Computed values

According to DFT-r2SCAN, B2 HgLi has a share of sunlight that a flat surface absorbs of 19 %, a plasmonic quality −ε1/ε2 at 555 nm of 1.08, a reflectance at 555 nm of 73 %, a transmittance of daylight through a film 10 nm thick of 24 %, a contrast of the reflectance between polarisations at 555 nm of 0 points and a ratio of the second-greatest to the greatest of the three principal plasma energies of 1.
At the r²SCAN+rVV10 level, Cl2SeTl4 (space group I-42d, #122) shows a density of 7.64 g/cm³, an energy above competing phases of 34 meV/atom and a cohesive energy of 2.95 eV/atom.
At the r²SCAN+rVV10, from the optical spectrum level, Cd2Hg (space group I4/mmm, #139) shows a plasma energy of the free electrons of 8.08 eV.
According to PBEsol with the coupling to phonons, C4Nb3Zr (space group P-3m1, #164) has a Sommerfeld coefficient γ of 17.36 mJ/(mol K²).